Calculations on the reaction Ru(EtCp)(dmpd)* + O* → Ru(dmpd)* + cyclo[C(CH2CH3)(O)CHCHCHCH]* on Ru(0001) (dmpd: 2,4-dimethylpentadienyl) with harmonic transition-state theory on RPBE//rev-vdW-DF2 (remark: an adsorbed state has a lower form, perhaps behind a barrier; a lower path, on which other bonds change too, may exist; a lower minimum lies just before the saddle; only an estimate, as no saddle converged) yield a log10 of the forward rate constant in s⁻¹ (200 °C, per site at unit coverages) of -15.2, a log10 of the forward rate constant in s⁻¹ (300 °C, per site at unit coverages) of -10.0 and a log10 of the forward rate constant in s⁻¹ (400 °C, per site at unit coverages) of -6.4.
With harmonic transition-state theory on RPBE//rev-vdW-DF2, we obtain for the surface reaction MoO₂Br₂* + Al* ⟶ MoO₂Br* + AlBr* on the Mo(110) slab (remark: close to its periodic image, so may depend on the cell's size) a log10 of the forward rate constant in s⁻¹ (200 °C, per site at unit coverages) of 2.5, a log10 of the forward rate constant in s⁻¹ (300 °C, per site at unit coverages) of 4.3, a log10 of the forward rate constant in s⁻¹ (400 °C, per site at unit coverages) of 5.6 and a log10 of the backward rate constant in s⁻¹ (300 °C, per site at unit coverages) of 1.9.